Computed values

- KLa2PTe2 (No. 164): DFT-HSE06 calculated E_g^dir 1.69 eV
- AlIn3Sb4 strained by −1%: golden rule with model ε(q) on k·p from HSE with spin-orbit coupling, exact exchange interpolated by composition base-10 logarithm of the direct electron Auger coefficient -28.74 cm⁶/s, common logarithm of the Auger coefficient for the direct ehh process -28.53 cm⁶/s
- Rb3Cu3Sb2 (rubidium copper antimonide) (No. 166): DFT-HSE06 calculated band gap 1.88 eV
- B(tBu)(SMe)2, 280 °C: B3LYP-D3(BJ) saddle energies with OrbMol vibrations in transition-state theory log10 of the oxide selectivity 0.67